DFT results

r2SCAN+D3(BJ) predicts that C4F6 (R-3m) (remark: without LO-TO splitting) has a highest zone-center phonon of 2387 cm-1.